r2SCAN+rVV10 run on Cr2Rh2N (space group R-3m) finished: maximum local magnetic moment = 1.82 μB, net magnetization = 0.00 T, magnitude of the spin polarization at the Fermi level = 0.00 %, ferromagnetic stabilization energy relative to the lowest competing magnetic order = -147 meV per magnetic atom
r2SCAN+U run on W2VAlO8 (space group P2/c), neutral aluminum vacancy, Al-rich finished: formation energy E_f = 5.13 eV
DFT-r2SCAN run on cubic TaSrO3 finished: V/N = 13.1 A^3/atom
r2SCAN+rVV10 run on SnGa4Sb2Se (space group I-4) finished: V/N = 27.6 A^3/atom
DFT-r2SCAN run on Gd4Al4O11 (space group Pm), (021) surface finished: surface energy γ = 1.58 J m-2
DFT-HSE06 run on Ga2Fe2S5 (space group P-3m1) finished: computed Eg = 1.86 eV
r2SCAN+rVV10 run on CdBa2Cl6 (space group P21/c) finished: V/N = 28.2 A^3/atom
DFT-r2SCAN run on Ta4ScC4 (space group I4/m) finished: shear modulus μ = 171 GPa, elastic modulus = 416 GPa